Ca7Hg3N2 (Cmmm) by r2SCAN => formation energy -0.74 eV/atom
CaCuAs (P63/mmc) by r2SCAN => density 4.99 g/cm³, energy above competing phases -87 meV/atom, cohesive energy 3.90 eV/atom
Lu2Hf2O7 (P1) by HSE06 => theoretical band gap 5.54 eV
Na2CoGeO4 (Pc) by r2SCAN => largest atomic moment 2.43 μB, magnetisation 0.33 T, lead of parallel spins over the best other order 1 meV per magnetic atom [lab value: Na2CoGeO4 (phase not stated): ordered moment = 3 μB (for Co, 1.2 K)]
Zn2Mn3O8 (C2/m) by PBE => volume 10.5 Å³/atom
B2O3 (Cc) by r2SCAN+rVV10 => magnetic moment 0.00 μB/atom
CoTcO3 (R3c) by r2SCAN+U fit to orders, Monte Carlo => Néel temperature by the fit to orders 497 K
Ba2MnIF5 (Immm), element: Mn by r2SCAN+U+V => mean U by linear response in r2SCAN 4.87 eV, mean V to the ligands by linear response in r2SCAN 1.75 eV